MgMn3Fe3SiP3 in P-6m2 by GGA-PBE → net moment 0.79 μB/atom
cubic Li2AuSb in No. 216 by GGA-PBE → net moment 0.00 μB/atom
monoclinic CsCrCl3 in No. 15 by r²SCAN → net moment 0.00 μB/atom
CaCo2Ga3 in Cmcm by r²SCAN → net moment 0.00 μB/atom
monoclinic MgB2O4 in No. 5 by r²SCAN0 → net moment 0.00 μB/atom
orthorhombic CsVF6 in No. 36 by r²SCAN+rVV10 → net moment 0.00 μB/atom
monoclinic HgSi2O4Cl2 in No. 11 by r²SCAN+rVV10 → net moment 0.00 μB/atom
tetragonal SrPd2As2 in No. 139 by r²SCAN → net moment 0.00 μB/atom
trigonal VSBr in No. 164 by r²SCAN+rVV10 (remark: the magnetic order is undecided) → net moment 0.67 μB/atom
tetragonal LuScAs2 in No. 115 by r²SCAN → net moment 0.00 μB/atom
orthorhombic FeCl3 in No. 44 by r²SCAN+U+rVV10 → net moment 0.00 μB/atom
tetragonal SrRu2Sb2 in No. 139 by r²SCAN → net moment 0.00 μB/atom